According to DFT-r2SCAN, Zr3Y4O12 in P-1 has a rate of change of the band gap with pressure of 6.5 meV/GPa, a calculated volume deformation potential of the band gap aV of -1.10 eV, a calculated dE_g^dir/d ln V of -0.93 eV and a K of 170 GPa.
At the DFT-r2SCAN level, cesium hexafluoroplatinate(IV) in Fm-3m shows a rate of change of the band gap with pressure of -23.0 meV/GPa, a calculated volume deformation potential of the band gap aV of 0.40 eV, a calculated dE_g^dir/d ln V of 0.24 eV and a K of 17.2 GPa.
According to DFT-r2SCAN, ZrBaGeO5 in C2/c has a rate of change of the band gap with pressure of 28.8 meV/GPa, a calculated volume deformation potential of the band gap aV of -3.11 eV, a calculated dE_g^dir/d ln V of -2.74 eV and a K of 108 GPa.
At the r²SCAN+U level, NaCaMn2H2P3O12 in C2/c shows a rate of change of the band gap with pressure of 3.6 meV/GPa, a calculated volume deformation potential of the band gap aV of -0.31 eV, a calculated dE_g^dir/d ln V of -1.07 eV, a logarithmic derivative of the magnetic moment with respect to volume of 0.02 and a K of 87.5 GPa.
At the DFT-r2SCAN level, Ta6Mg3O11 in P-3m1 shows a rate of change of the band gap with pressure of -8.1 meV/GPa, a calculated volume deformation potential of the band gap aV of 1.66 eV, a calculated dE_g^dir/d ln V of 0.72 eV and a K of 204 GPa.
According to r²SCAN+U, KZrVF7 in Pnna has a rate of change of the band gap with pressure of -42.2 meV/GPa, a calculated volume deformation potential of the band gap aV of 1.66 eV, a calculated dE_g^dir/d ln V of 1.69 eV, a logarithmic derivative of the magnetic moment with respect to volume of 0.00 and a K of 39.3 GPa.
At the r²SCAN+rVV10 level, SnHfTe4 in Cmc2_1 shows a rate of change of the band gap with pressure of -85.8 meV/GPa, a calculated volume deformation potential of the band gap aV of 2.00 eV, a calculated dE_g^dir/d ln V of 2.67 eV and a K of 23.3 GPa.
According to DFT-r2SCAN, strontium hexafluorosilicate in Fm-3m has a rate of change of the band gap with pressure of 67.4 meV/GPa, a calculated volume deformation potential of the band gap aV of -3.93 eV, a calculated dE_g^dir/d ln V of -3.93 eV and a K of 58.3 GPa.
At the DFT-r2SCAN level, WAl2Sr3O9 in P-3m1 shows a rate of change of the band gap with pressure of -7.4 meV/GPa, a calculated volume deformation potential of the band gap aV of 1.31 eV, a calculated dE_g^dir/d ln V of 1.30 eV and a K of 176 GPa.
According to r²SCAN+rVV10, CsMgBr3 in P63/mmc has a rate of change of the band gap with pressure of 143 meV/GPa, a calculated volume deformation potential of the band gap aV of -2.61 eV, a calculated dE_g^dir/d ln V of -2.61 eV and a K of 18.2 GPa.
At the DFT-r2SCAN level, BeEuSm2O5 in P2_1/c (remark: 4f levels left out; 4f moments left out) shows a rate of change of the band gap with pressure of -3.2 meV/GPa, a calculated volume deformation potential of the band gap aV of 0.48 eV, a calculated dE_g^dir/d ln V of 0.45 eV, a logarithmic derivative of the magnetic moment with respect to volume of 0.01 and a K of 151 GPa.
According to DFT-r2SCAN, CdGaPS in R3m has a rate of change of the band gap with pressure of 80.8 meV/GPa, a calculated volume deformation potential of the band gap aV of -5.83 eV, a calculated dE_g^dir/d ln V of -5.83 eV and a K of 72.1 GPa.
Experiment gives SrTiO3 (cubic, Pm-3m) a bulk modulus of 183 GPa (polycrystal, 293 K). At the DFT-r2SCAN level, STO in R-3 shows a rate of change of the band gap with pressure of 16.2 meV/GPa, a calculated volume deformation potential of the band gap aV of -2.05 eV, a calculated dE_g^dir/d ln V of -1.94 eV and a K of 127 GPa.
According to DFT-r2SCAN, BaLaCuTiO6 in Pmma has a rate of change of the band gap with pressure of 6.2 meV/GPa, a calculated volume deformation potential of the band gap aV of -1.13 eV, a calculated dE_g^dir/d ln V of -1.10 eV, a logarithmic derivative of the magnetic moment with respect to volume of 0.04 and a K of 183 GPa.
According to r²SCAN+rVV10, Ba3In2P4 in C2/c has a rate of change of the band gap with pressure of -14.2 meV/GPa, a calculated volume deformation potential of the band gap aV of 0.64 eV and a K of 45.3 GPa.
According to r²SCAN+U, FeSO4·2H2O in Pccn has a rate of change of the band gap with pressure of -6.1 meV/GPa, a calculated volume deformation potential of the band gap aV of 0.30 eV, a calculated dE_g^dir/d ln V of 0.30 eV, a logarithmic derivative of the magnetic moment with respect to volume of 0.00 and a K of 48.9 GPa.